{"compound": "Rh₈CoNi", "space_group": "P2/m", "method": "GGA-PBEsol", "cell volume per atom [Å³ per atom]": 13.0}